DFT results

Within LAK ΔSCF on r²SCAN geometries, a Ga atom (neighbours O at 1.83, 1.88 and 1.96 Å; H at 1.52 Å; nearest metal In at 3.08 Å; 1.52 Å from the defect) at an O vacancy holding two H (charge 0; as two H on metals; the missing O was bonded to 2 In and 1 Ga; nearest metals Ga at 1.8 Å, In at 2.3 Å, Zn at 2.8 Å, In at 2.9 Å and Zn at 3.5 Å) in amorphous InGaZnO4 generated with a cooling rate of 270 K/ps (remark: not checked against measurements; a learned potential made the glass; includes a lasting rearrangement of the glass) is found to have a Ga 2p BE shift vs. mean Ga BE of the defect-free film of -0.13 eV.